* K$_2$Po (potassium polonide) (I4/mmm, #139): DFT-r2SCAN orientationally averaged electronic relative permittivity ε$_r$,∞ 3.579, n$_∞$ (orientational average) 1.892, Δn (n$_e$ − n$_o$) 0.000
* scheelite-type yttrium orthovanadate, +1% [001] uniaxial strain: DFT-HSE06 calculated lowest direct bandgap 4.410 eV; vs observed: unstrained YVO4 (I41/amd): optical gap 4.0 eV (approximate absorption edge)
* Mg$_2$Ag$_2$Sr$_3$P$_4$ (P$\bar{3}$m1, #164): SCAN0 calculated lowest direct bandgap 2.288 eV
* Al$_2$Ga$_2$YLa (P$\bar{3}$m1, #164): MS2 (remark: doubtful: it includes the strain energy of another functional's geometry) enthalpy of formation -0.6 eV per atom
* CuNiC$_4$N$_4$ (Cmcm, #63): PET-OMat-S+D3(BJ) (machine-learned potential) G$_{VRH}$ 23.43 GPa, Young's modulus (Voigt–Reuss–Hill average) 60.82 GPa, Poisson's ratio (Voigt–Reuss–Hill average) 0.298
* TaRhNi4 (F-43m), +1.5% biaxial strain in the (001) plane, other dimensions held: BLYP near-Fermi-level density of states (DOS, window half-width ≈ 0.2 eV) 1.275 states/eV per atom, energy relative to the unstrained structure 7.860 meV atom⁻¹, mean in-plane stress σ$_∥$ (positive = tensile) 6.326 GPa
* PdRh$_2$Ti (P4/mmm, #123): DFT-PBEsol atomic volume 14 Å³/atom
* Zn$_2$Ag$_2$MgSr (P$\bar{3}$m1, #164): DFT-PBEsol near-Fermi-level density of states (DOS, window half-width ≈ 0.2 eV) 0.409 states/eV per atom, intraband plasma frequency ω$_p$ (isotropic average) 5.993 eV, Drude ħω_p (ab-plane component) 6.710 eV, free-carrier plasma energy in the c direction 4.210 eV, directionally averaged resistivity–mean free path product 12.03 10⁻¹⁶ Ω m², ρλ figure of merit for basal-plane transport 9.896 10⁻¹⁶ Ω m²